Simulation summary

compound  case  functional  remark  ⁶⁷Zn NMR quadrupolar coupling parameter C_Q [MHz]
amorphous indium gallium zinc oxide with an atomic ratio of In:Ga:Zn = 5:1:6  Zn atom (bonded to 5 O at 1.95 to 2.38 Å), pristine, quenched model 7  LAK on r²SCAN geometries  such values missed their lab check; a learned potential made the glass  -15.1
a-GaZnO (Ga:Zn = 1:2)  Zn atom (bonded to 4 O; 2.31 Å from the defect) at interstitial H (charge +1; as a hydroxyl; nearest metals Zn at 2.3 Å, Zn at 2.5 Å, Ga at 2.6 Å, Zn at 2.8 Å and Ga at 2.9 Å)  LAK on r²SCAN geometries  such values missed their lab check; a learned potential made the glass; includes a lasting rearrangement of the glass; the sign means little, as η is near 1  18.8